Calculated properties

Li2CdZrSe4 (P2/m) by r²SCAN -> shortest Li–Se distance 2.70 Å, shortest Zr–Se distance 2.71 Å, shortest Cd–Se distance 2.76 Å
monoclinic Bi4Pd5 (C2/m, monoclinic) by r²SCAN -> reflectance at a wavelength of 450 nm 59 %, reflectance at a wavelength of 550 nm 62 %, reflectance at a wavelength of 633 nm 63 %, reflectance at a wavelength of 650 nm 63 %
Mn2HfWO8 (Cmmm) by r2SCAN+U -> ΔH_f -2.51 eV per atom
Na3PuBr6 (R3) by r2SCAN+rVV10 -> magnetic polarization J 0.19 T
orthorhombic EuZn2 (Imma, orthorhombic) by r²SCAN -> shear modulus 18.5 GPa, modulus of elasticity in tension 49.1 GPa, Poisson's ratio 0.33, theoretical density 7.25 g cm⁻³, B 47.0 GPa, universal elastic anisotropy index 0.93
tetragonal AgLaMgSn2 (I-4m2, tetragonal) by r²SCAN -> ΔH_f -0.50 eV per atom
orthorhombic Ba2Cu3O7Yb by r²SCAN -> ΔH_f -1.98 eV per atom
orthorhombic HgRbSnTe3 (Cmcm, orthorhombic) by r2SCAN+rVV10 -> Rb 4p electron count per atom (filled states) 6.0, centre of gravity of the occupied Rb 4p states with respect to the Fermi energy -11.44 eV, Hg 5d electron count per atom (filled states) 10, centre of gravity of the occupied Hg 5d states with respect to the Fermi energy -7.04 eV, Sn 5s electron count per atom (filled states) 1.7, centre of gravity of the occupied Sn 5s states with respect to the Fermi energy -6.54 eV